First-principles data

Formula & Case & Method & Remark & Log10 of the net rate per site in s⁻¹, ignoring competing reactions (150 °C) & Log10 of the net rate per site in s⁻¹, ignoring competing reactions (250 °C) & Log10 of the net rate per site in s⁻¹, ignoring competing reactions (350 °C) \\
\hline
bare W(110) & reaction Mo(CO)6 → Mo(CO)5* + CO* at a full inhibitor layer of benzaldehyde (bound by benzaldehyde → C7H5O* + ½ H2; 2.0 per nm²), 1.48 nm² cell, gas at 10 Pa & transition-state theory on rev-vdW-DF2//r²SCAN+rVV10 & not checked against measurements; from a constrained structure, not a true saddle; with estimated vibrations & -6.2 & -5.5 & -5.2 \\